Computed values

According to HSE, the Vac_O^{×} defect (next to 1 Hf, 1 Nb and 1 Ti) in HfNbTi2O8 (hafnium niobium titanium oxide) (C222, orthorhombic) (36-atom cell) has a density of states N(E) averaged over approximately EF ± 0.4 eV of 0.104 states/eV per atom, a spin polarization around the Fermi energy of 67.09 %, a total magnetic moment per cell of 2.999 Bohr magnetons and a maximum spin magnetic moment on a single atom of 0.577 Bohr magnetons.
At the OFR2 level, Fe5Co intermetallic (P-3m1, trigonal) (remark: doubtful: the cells may be in different spin or electronic states, so their differences needn't come from the stated change) shows a density of states N(E) averaged over approximately EF ± 0.4 eV of 1.442 states/eV per atom.
At the HSE level, the Vac_Nb^{×} defect (site 2 of 4) in Nb2CN (P3m1, trigonal) (32-atom cell) shows a density of states N(E) averaged over approximately EF ± 0.4 eV of 0.265 states/eV per atom.
According to r²SCAN+D3(BJ), the Vac_Hf^{×} defect (next to 3 C and 3 N) in ordered Hf1.5Zr0.5CN (C2/m, monoclinic) (32-atom cell) has a density of states N(E) averaged over approximately EF ± 0.4 eV of 0.170 states/eV per atom.
According to r²SCAN, the Bi_Zr defect (site 1 of 2) in Hf3Zr4TaN8 (hafnium zirconium tantalum nitride) (R-3m, rhombohedral) (1 in 8) has a density of states N(E) averaged over approximately EF ± 0.4 eV of 0.342 states/eV per atom.
At the GGA-PBEsol level, the Ca_Rh^{×} defect in CaRh2B2 (calcium rhodium boride) (Fddd, orthorhombic) (30-atom cell) shows a density of states N(E) averaged over approximately EF ± 0.4 eV of 0.324 states/eV per atom.
At the r²SCAN level, Ca2AgCu3Sn4 intermetallic (P-4m2, tetragonal) shows a density of states N(E) averaged over approximately EF ± 0.4 eV of 0.368 states/eV per atom.
According to DFT-LDA, the Cu_Ge^{×} defect in copper germanide (P63/mmc, hexagonal) (24-atom cell) has a density of states N(E) averaged over approximately EF ± 0.4 eV of 0.294 states/eV per atom.
According to HSE, BaPdN (barium palladium nitride) (P42/mmc, tetragonal) has a density of states N(E) averaged over approximately EF ± 0.4 eV of 0.355 states/eV per atom.
At the GGA-PBEsol level, the As_In defect in indium monotelluride-II (12.5% As) shows a density of states N(E) averaged over approximately EF ± 0.4 eV of 0.443 states/eV per atom.
According to HSE, the Vac_O^{×} defect in Cu6SnO8 (copper tin oxide) (Fm-3m, cubic) (30-atom cell) has a density of states N(E) averaged over approximately EF ± 0.4 eV of 0.273 states/eV per atom.
According to HSE, Sc2TaC2 (scandium tantalum carbide) (C2/c, monoclinic) has a density of states N(E) averaged over approximately EF ± 0.4 eV of 0.287 states/eV per atom.